DFT results

[LAK on r2SCAN geometries] 3C-SiC (F-43m) with Ga on 1.56% of the C sites (7.6×10²⁰ cm⁻³), periodic array of neutral dopants, at the undoped r2SCAN lattice, no spin-orbit coupling (remark: not checked against measurements): computed mean energy of the lowest minority-spin impurity band in the gap (above the valence band edge) = 1.08 eV, computed bottom of the lowest minority-spin impurity band in the gap (above the valence band edge) = 0.92 eV, computed top of the lowest minority-spin impurity band in the gap (above the valence band edge) = 1.51 eV, fractional occupancy of the lowest in-gap impurity band in the minority spin channel = 96 %, share on Ga of the lowest minority-spin impurity band in the gap = 31 %, lowest minority-spin in-gap IB weight on Ga's neighbors = 28 %